DFT results

amorphous InGaZnO4, reaction Ga-O + CH3OH → Ga-OCH3 + H-O of one molecule with one Ga-O bond, at one 2.01 Å bond picked as typical, with the attacked Ga bonded to 5 O, and the leaving O to 2 Ga and 2 Zn at angles of 89°, 106° and 126° to the bond | r2SCAN+rVV10 (remark: this method missed its lab check on reaction energies; a learned potential made the glass; other bonds change too; the search is unsure in glasses with a metal; the molecule falls apart with no barrier; includes a lasting rearrangement of the glass) | reaction energy relative to the gas-phase molecule and the pristine glass (negative = exothermic): 1.32 eV
MoF5* + SiH3* → MoF4* + SiH3F* on the Mo/Si-terminated tetragonal MoSi2(110) surface | optB88-vdW//rev-vdW-DF2 (remark: this method puts whole depositions too far uphill) | reaction energy for separately adsorbed reactants and products: -0.92 eV
reaction Al(N(CH3)2)(Me-amd)* → Al(N(CH3)2)* + Me-amd* on Al/Cu-terminated η2-CuAl(001) (axes b < c < a), Me-amd: N,N'-dimethylacetamidinate | rev-vdW-DF2 (remark: this method puts whole depositions too far uphill) | reaction energy for separately adsorbed reactants and products: -0.25 eV
the reaction Ni(CH2CHCH2)* + H* → Ni* + CH3CHCH2* on Al-terminated Ni2Al3(10-11) | r2SCAN+rVV10//rev-vdW-DF2 (remark: this method puts whole depositions too far uphill) | reaction energy for separately adsorbed reactants and products: 0.43 eV
CH3C(CH3)OH* dissociation to CH3C(CH2)OH* + H* at the (110) surface of tungsten | RPBE//rev-vdW-DF2 (remark: not checked against measurements) | reaction energy for separately adsorbed reactants and products: -0.82 eV
Si46N32C26H28 model of a-SiCN:H at 21 at% H, reaction Si-C + H2 → Si-H + H-C of one molecule with one Si-C bond, lowest found in a search over such bonds | PBE0-D3(BJ) on r2SCAN+rVV10 geometries (remark: the same calculation in r2SCAN+rVV10 missed its lab check on reaction energies; the glass is a bond-switching model; this glass's gap and easiest reactions may be those of defects) | reaction energy relative to the gas-phase molecule and the pristine glass (negative = exothermic): -1.77 eV
pristine MgO(100) surface, ligand transfer O* + BBr3 → O-BBr2* + Br*, which hands Br to a top Mg atom (originally bonded to 5 O), 1.41 nm² cell | HSE06-D3(BJ)//r2SCAN+rVV10 (remark: not checked against measurements; the ligand ends on another atom) | ΔE_rxn (separated reactants → product): -2.09 eV
H-terminated Si0.5Ge0.5(100)-(2×1) with one H per dimer atom, etch step F2(g) → F (on the site's neighbour Si) + F (on the site's own Si), with the surface's Si-Si (the named bond) parted (the first reaction of F2 near the Si-Si back bond of (*GeH)(*Si)2SiH), near the site: one Si that starts bonded to Si at 2.35, Si at 2.36, Si at 2.40 and Ge at 2.41 Å, 1.22 nm² cell | RPBE//r2SCAN+rVV10 (remark: not checked against measurements; one random arrangement of the alloy) | ΔE (separated reactants → product): -6.16 eV